Simulation summary

PtPdTe4 (space group P2/m) by PET-MAD-S 1.6 (machine-learned potential) → shear modulus (Hill average) 22.75 GPa, Young's modulus (Hill average) 57.13 GPa, highest zone-centre vibration of the computed cell 179.0 cm⁻¹